First-principles data

1. Sr18Ni13O42 (P1): r2SCAN+U (remark: the magnetic order is undecided) max. atomic moment 1.94 μ_B, magnetization 0.05 T, lowest energy among non-FM spin configurations, referenced to FM -1 meV per magnetic atom
2. Sr4Cu2O7 (P21/c): r2SCAN+U modulus of rigidity (G) 59 GPa, modulus of elasticity in tension 150 GPa
3. tetragonal BaIn<sub>2</sub>Al<sub>2</sub> (I4/mmm), (100) surface: DFT-r2SCAN specific surface energy 0.70 J/m^2
4. tetragonal LiBe<sub>2</sub>GaSe<sub>4</sub> (I-42m): r2SCAN+rVV10 incompressibility 62 GPa
5. Ba5SbTe2I2 (C2/m): r2SCAN+rVV10 Drude plasma frequency for E ∥ a 2.22 eV, ħω_p,b 2.44 eV, ω<sub>p</sub>,c 2.23 eV, maximum directional plasma frequency ω<sub>p</sub>,max 2.44 eV
6. vysotskite (PdS) (P4<sub>2</sub>/m): DFT-r2SCAN incompressibility 124 GPa
7. Ca3Pd (Pnma): DFT-r2SCAN incompressibility 29 GPa
8. hexagonal CaAl<sub>9</sub>TiO<sub>15</sub>(BO<sub>3</sub>) (P6<sub>3</sub>/m): DFT-r2SCAN incompressibility 220 GPa
9. ScPdBC (P4/nmm): DFT-r2SCAN calculated VBM–CBM gap 0.00 eV
10. tetragonal K<sub>2</sub>MnBr<sub>5</sub> (I4mm): r2SCAN+rVV10 lowest optical phonon frequency at Γ 4 cm^-1
11. orthorhombic Zr<sub>3</sub>Ru (Cmcm): DFT-r2SCAN E<sub>form</sub> -0.28 eV atom⁻¹
12. Ca2Ni(OH)6 (P21/c): r2SCAN+U (remark: without LO-TO splitting) maximum zone-center phonon frequency (no LO-TO splitting) 3734 cm^-1
13. CaYMg (P4/nmm): DFT-r2SCAN modulus of rigidity (G) 20 GPa, modulus of elasticity in tension 49 GPa
14. karrooite (MgTi<sub>2</sub>O<sub>5</sub>) (Cmcm): Boltzmann equation in the hybrid HSE06 coherence (tunnelling) conductivity normalised to total κ<sub>L</sub> at 300 K (HSE06 + BTE) 7.66 %, ratio of maximum to minimum directional lattice thermal conductivity at 300 K from the Boltzmann transport equation with HSE06 1.18, HSE06-BTE phonon thermal conductivity at 300 K, minimised over all directions 9.15 W/m-K, average phonon linewidth as a percentage of frequency at 300 K from a BTE calculation at the HSE06 level 2.94 %, orientationally averaged κ<sub>ph</sub> at T = 300 K from the BTE with HSE06 force constants 9.91 W/m-K, isotropically averaged κ<sub>ph</sub> for 20 nm grains at 300 K at the HSE06 level 3.81 W/m-K
15. orthorhombic LaBS<sub>3</sub> (Pna2<sub>1</sub>): Boltzmann equation in r2SCAN proportion of κ<sub>L</sub> due to wave-like phonon tunnelling at 300 K (Boltzmann equation, r2SCAN) 11.00 %, max-to-min anisotropy ratio of the phonon thermal conductivity at 300 K from r²SCAN BTE calculations 1.88, smallest principal value of the lattice thermal conductivity tensor at 300 K from the Boltzmann transport equation with r²SCAN 1.14 W/m-K, r2SCAN Boltzmann-equation mean phonon linewidth relative to frequency at 300 K 2.30 %, Tr(κ<sub>L</sub>)/3 (r2SCAN, T = 300 K) 1.64 W/m-K
16. rhombohedral TaNb<sub>2</sub>VTe<sub>8</sub> (R3m): DFT-r2SCAN (remark: the magnetic order is undecided) max. atomic moment 1.34 μ_B, magnetization 0.13 T, absolute value of the spin polarization at E<sub>F</sub> 2 %, lowest energy among non-FM spin configurations, referenced to FM 0.0 meV per magnetic atom
17. Ho2Ni2Sn (P4/mbm): DFT-r2SCAN (remark: 4f moments left out) magnetic moment 0.00 μB per atom
18. monoclinic Li<sub>4</sub>Ni<sub>3</sub>Fe(PO<sub>4</sub>)<sub>4</sub> (Pm): r2SCAN+U max. atomic moment 3.45 μ_B, magnetization 0.08 T, lowest energy among non-FM spin configurations, referenced to FM -10 meV per magnetic atom
19. V6Cr5Al (Immm): DFT-r2SCAN magnetic moment 0.09 μB per atom
20. rhombohedral Hg<sub>5</sub>Se<sub>4</sub>S (R3m): r2SCAN+rVV10, for its lowest face E<sub>surf</sub> 0.31 J/m^2, ionization potential of the surface 5.52 eV
21. Pb4InTe5 (I4/mmm): r2SCAN+rVV10 mass density 7.87 g/cm³, energy above the lowest-energy combination of other phases 27 meV/atom, cohesive energy 3.21 eV atom⁻¹, electronic DOS g(E<sub>F</sub>) 0.13 per eV per atom
22. Ga2O3 (Pbcn), temperature: 300, grain: 20, mass of: Ga, mass: 102.9: Boltzmann equation in r2SCAN, with Ga's mass set to 102.9 off-diagonal share of the phonon thermal conductivity at 300 K from r2SCAN Boltzmann transport with one atomic species assigned a different mass 7.00 %, r2SCAN BTE 4ph share of heat-carrying phonon scattering at T = 300 K with mass substitution on one element 4.0 %, mean free path above which phonons carry half of the heat at 300 K (Boltzmann transport equation, r²SCAN, altered mass for one element) 39.7 nm, a-axis lattice thermal conductivity κ<sub>lat</sub> at 300 K with mass substitution on one element (r2SCAN, phonon BTE) 8.76 W/m-K, r2SCAN lattice thermal conductivity κ<sub>lat</sub> in the b direction at 300 K from the Boltzmann transport equation with one element's mass altered 9.53 W/m-K, r²SCAN Boltzmann transport lattice thermal conductivity κ<sub>lat</sub> along c at 300 K with an artificial mass for one element 8.42 W/m-K
23. rhombohedral Pt<sub>3</sub>GaB (R32): DFT-r2SCAN intrinsic resistivity at 300 K 51.5 μΩ·cm
24. rhombohedral Rb<sub>3</sub>Ag<sub>3</sub>P<sub>2</sub> (R-3m): r2SCAN+rVV10 mean atomic volume 27.9 A^3/atom